r2SCAN + spin-orbit coupling run on KNbO3 in Amm2, holes finished: (S²σ/τ)_max at T = 300 K = 27 ×10¹⁰ W/(m K² s), (S²σ/τ)_max at T = 600 K = 58 ×10¹⁰ W/(m K² s), (S²σ/τ)_max at T = 900 K = 82 ×10¹⁰ W/(m K² s)
HSE06 + spin-orbit coupling run on GeN4SrY2 in Cmcm, no. 63, electron carriers finished: (S²σ/τ)_max at T = 300 K = 3.8 ×10¹⁰ W/(m K² s), (S²σ/τ)_max at T = 600 K = 12 ×10¹⁰ W/(m K² s), (S²σ/τ)_max at T = 900 K = 24 ×10¹⁰ W/(m K² s)
HSE06 + spin-orbit coupling run on Cu2HgSSiTe3 in Cm, no. 8, electron carriers finished: maximum S²σ/τ at 300 K for abs(S) ≥ 100 μV/K = 2.1 ×10¹⁰ W/(m K² s), maximum S²σ/τ at 600 K for abs(S) ≥ 100 μV/K = 8.6 ×10¹⁰ W/(m K² s), maximum S²σ/τ at 900 K for abs(S) ≥ 100 μV/K = 20 ×10¹⁰ W/(m K² s)
HSE06 + spin-orbit coupling run on Ba2AgScO4 in P4/mmm, holes finished: (S²σ/τ)_max at T = 300 K = 22 ×10¹⁰ W/(m K² s), (S²σ/τ)_max at T = 600 K = 46 ×10¹⁰ W/(m K² s), (S²σ/τ)_max at T = 900 K = 57 ×10¹⁰ W/(m K² s)
HSE06 + spin-orbit coupling run on Mg2OS in Pmmn, no. 59, positive charge carriers (holes) finished: (S²σ/τ)_max at T = 300 K = 19 ×10¹⁰ W/(m K² s), (S²σ/τ)_max at T = 600 K = 36 ×10¹⁰ W/(m K² s), (S²σ/τ)_max at T = 900 K = 52 ×10¹⁰ W/(m K² s)
r2SCAN + spin-orbit coupling run on K2SnCl6 in P21/c, holes finished: (S²σ/τ)_max at T = 300 K = 15 ×10¹⁰ W/(m K² s), (S²σ/τ)_max at T = 600 K = 19 ×10¹⁰ W/(m K² s), (S²σ/τ)_max at T = 900 K = 20 ×10¹⁰ W/(m K² s)
r2SCAN + spin-orbit coupling run on OSe3Te in P1, no. 1, positive charge carriers (holes) (remark: The undoped crystal's own electrons and holes change the coefficient by 10 μV/K or more up to 10¹⁸ per cm³ at 900 K, and the second set's often at heavier doping and lower temperature too. Those values hang on the gap, and on giving electrons and holes the same relaxation time. r2SCAN usually makes a gap too narrow. HSE06 gives these bands a gap of 1.97 eV) finished: (S²σ/τ)_max at T = 300 K = 9.9 ×10¹⁰ W/(m K² s), (S²σ/τ)_max at T = 600 K = 15 ×10¹⁰ W/(m K² s), (S²σ/τ)_max at T = 900 K = 15 ×10¹⁰ W/(m K² s)
r2SCAN + spin-orbit coupling run on AsO5Ta in P4/n, no. 85, positive charge carriers (holes) finished: (S²σ/τ)_max at T = 300 K = 24 ×10¹⁰ W/(m K² s), (S²σ/τ)_max at T = 600 K = 37 ×10¹⁰ W/(m K² s), (S²σ/τ)_max at T = 900 K = 43 ×10¹⁰ W/(m K² s)
HSE06 + spin-orbit coupling run on AuSbTe in C2/c, no. 15, positive charge carriers (holes) finished: (S²σ/τ)_max at T = 300 K = 32 ×10¹⁰ W/(m K² s), (S²σ/τ)_max at T = 600 K = 55 ×10¹⁰ W/(m K² s), (S²σ/τ)_max at T = 900 K = 74 ×10¹⁰ W/(m K² s)
r2SCAN + spin-orbit coupling run on As2BaCa2O8 in R-3, no. 148, positive charge carriers (holes) (remark: The holes are so heavy that they may hop rather than move in bands, which the calculation assumes) finished: (S²σ/τ)_max at T = 300 K = 14 ×10¹⁰ W/(m K² s), (S²σ/τ)_max at T = 600 K = 14 ×10¹⁰ W/(m K² s), (S²σ/τ)_max at T = 900 K = 13 ×10¹⁰ W/(m K² s)
HSE06 + spin-orbit coupling run on Cl4Cs2Pt in P4/mmm, no. 123, electron carriers finished: (S²σ/τ)_max at T = 300 K = 10 ×10¹⁰ W/(m K² s), (S²σ/τ)_max at T = 600 K = 21 ×10¹⁰ W/(m K² s), (S²σ/τ)_max at T = 900 K = 27 ×10¹⁰ W/(m K² s)
HSE06 + spin-orbit coupling run on 21R-CSi, electron carriers finished: maximum S²σ/τ at 900 K for abs(S) ≥ 100 μV/K = 39 ×10¹⁰ W/(m K² s)